Simulation summary

Calculations on CdZnSi₂As₄ (#82) with r²SCAN+rVV10 yield a lattice thermal conductivity κa at 300 K from r2SCAN BTE calculations of 11.87 W/m-K, a b-axis κl at T = 300 K obtained by solving the BTE with the r²SCAN functional of 11.87 W/m-K, a lattice thermal conductivity κL in the c direction at 300 K from the phonon BTE with the r2SCAN functional of 10.32 W/m-K, a phonon mean free path at 50% cumulative lattice thermal conductivity at 300 K (BTE, r2SCAN) of 256.8 nm, a Tr(κL)/3 of the isotopically pure material at 300 K (BTE, r2SCAN functional) of 11.63 W/m-K and a proportion of heat-carrying phonon scattering due to four-phonon interactions in an r2SCAN BTE calculation at 300 K of 11.8 %. With r²SCAN+rVV10, we obtain for VZn₂ (#65) a formation energy per atom of -0.12 eV atom⁻¹. With DFT-r2SCAN, we obtain for Ho₂Ni₂Al (#71) a principal plasma energy ratio ħω_p,mid/ħω_p,max of 0.76, an α_sol (flat surface) of 39 %, a daylight transmittance at a film thickness of 10 nm of 25 %, a negative of the ratio of the real to the imaginary part of the permittivity at 633 nm of 0.11, a reflectivity at 633 nm of 56 % and a polarization-dependent reflectance difference (633 nm) of 7 points. Calculations on In₃MoO₇ (#4) with HSE06, on the structure from r²SCAN+U, of the electrons alone, at long wavelengths yield a birefringence Δn of 0.102 and an optical index n of 2.247. With DFT-r2SCAN, we obtain for Ruddlesden-Popper Ba₂ZrO₄ (#139) a m*e along the lightest axis of 0.38 m0, an energy separation to the next conduction band at the CBM of 0.72 eV, a minimum energy separation to the next conduction band for states near the CBM of 0.25 eV, an absolute CBM offset between spin channels of 0.00 eV, a hole effective mass in the lightest direction of 0.99 m0 and a highest hole effective mass in any crystal direction of 3.92 m0. Calculations on Ca₅(PO₄)₃ (#176) with DFT-r2SCAN yield a K0 of 67 GPa. With DFT-r2SCAN, we obtain for YRuO₃ (#62) a D_calc of 6.91 g/cm³, a formation energy with respect to competing phases of 76 meV per atom and a cohesive energy (E_coh) of 6.23 eV atom⁻¹. With DFT-r2SCAN, we obtain for Zn4BeS5 (I-4) (temperature: 300) a lattice thermal conductivity κL in the c direction at 300 K from the phonon BTE with the r2SCAN functional of 17.22 W/m-K. Calculations on the (110) surface of BeCdGe₂P₄ (#82) with DFT-r2SCAN yield an E_surf of 0.85 J m⁻². With r²SCAN with the coupling to phonons, we obtain for Sc2HfS4 (Cmmm) a r2SCAN Sommerfeld coefficient of 11.87 mJ/(mol K²). With DFT-r2SCAN, we obtain for Hf₂CdC (#63) a D_calc of 11.72 g/cm³, a cohesive energy (E_coh) of 6.00 eV atom⁻¹ and a DOS at EF of 0.312 per eV per atom. With DFT-r2SCAN, we obtain for La2NiP2 (P63/mmc) a formation energy per atom of -1.47 eV atom⁻¹. Calculations on Ti6C2O (P42/mnm) with DFT-r2SCAN yield an electrical resistivity of a square nanowire 8 nm wide at 300 K (r2SCAN, with any SOC correction) of 37.7 micro-ohm cm, a r2SCAN Drude scattering time τ of electrons at 300 K, including any SOC correction of 12.9 fs, a phonon-limited resistivity at 77 K from the Ziman formula (r2SCAN, including any spin-orbit correction) of 2.96 micro-ohm cm, a Drude plasma frequency calculated with r2SCAN of 3.10 eV, a (1/ρ)(dρ/dT) of the phonon-limited resistivity at 300 K in r2SCAN with any SOC correction of 0.434 % per K and a resistivity anisotropy ρ_max/ρ_min (r2SCAN, with any spin-orbit correction) of 1.84. Calculations on V₅C₂ (#12) with DFT-r2SCAN yield a width of the photon-energy interval showing hyperbolic behaviour of 0.00 eV, a C* of 1, a L* colour parameter of 79, an a* (+ red, − green) of 1, a b* component in CIE L*a*b* color space of 0.9 and a smallest principal plasma frequency ħω_p of 2.08 eV. With DFT-HSE06, we obtain for AgBiW₂O₈ (#12) a computed E_gap of 3.97 eV. Calculations on Gd₂MoO₆ (#15) with DFT-HSE06 (remark: without scattering by spins) yield an aa component of the lattice thermal conductivity tensor at 300 K (phonon Boltzmann equation, DFT-HSE06) of 2.08 W/m-K, a lattice contribution to the thermal conductivity along b at 300 K (Boltzmann transport, HSE06 hybrid functional) of 1.99 W/m-K, a component of the lattice thermal conductivity tensor along c at 300 K (DFT-HSE06, BTE) of 2.68 W/m-K, an orientation-averaged phonon thermal conductivity at 300 K excluding phonon-isotope scattering (BTE with the HSE06 hybrid functional) of 2.26 W/m-K and a largest eigenvalue of the κl tensor at 300 K (HSE06 + BTE) of 2.71 W/m-K. Calculations on Tm₂CuO₄ (#64) with r²SCAN+U yield a D_calc of 9.20 g/cm³ and a formation energy with respect to competing phases of 27 meV per atom. Calculations on GaAl₃O₆ (#2) with DFT-r2SCAN yield a shear modulus G of 104 GPa and an E-modulus of 266 GPa. Calculations on Y₃O₄Cl (#63) with Boltzmann equation in the hybrid HSE06 yield a relative weight of the Wigner coherence term in κ_lat at 300 K (BTE with the HSE06 hybrid functional) of 9.44 %, a mean ratio of phonon linewidth to phonon frequency at 300 K from the Boltzmann equation with HSE06 force constants of 3.11 % and an average lattice thermal conductivity at 300 K (HSE06) of 3.9 W/m-K. Calculations on the (112) surface of Tl2Cu2SnTe4 (Ibam) with r²SCAN+rVV10 yield an E_surf of 0.33 J m⁻². With DFT-r2SCAN, we obtain for Ag2HgGeS4 (Pc) an atomic volume of 23.2 Å^3/atom. With r²SCAN+rVV10, we obtain for Hg2Tl7 (C2/m) a formation energy per atom of 0.00 eV atom⁻¹. With DFT-r2SCAN, we obtain for LaSeI (#59) a magnetization M of 0.00 μ_B/atom. With DFT-r2SCAN, we obtain for the (30-1) surface of Cu2B2Te3Se (C2) an E_surf of 0.36 J m⁻².